Computed values

| Compound | Symmetry | Case | Functional | Result |
|---|---|---|---|---|
| Nb3Ta2As5 | C2/m, monoclinic | P = 9 GPa | DFT (r2SCAN) | longest distance from Ta to its first shell of neighbours 2.970 Å; change in volume -6.426 % |
| Mo5TaN6 | C2/m, monoclinic | P = 2 GPa | DFT-PBEsol | longest distance from Ta to its first shell of neighbours 2.173 Å; change in volume -0.528 % |
| PtTaSe4 | C2/m, monoclinic | P = 2 GPa | PBE+D3(BJ) | longest distance from Ta to its first shell of neighbours 2.587 Å; change in volume -4.313 % |
| VTaO5 | Cm, monoclinic | +1.5% axial strain in the [100] direction | DFT-PBEsol | longest distance from Ta to its first shell of neighbours 2.144 Å; mean transverse strain -0.549 % |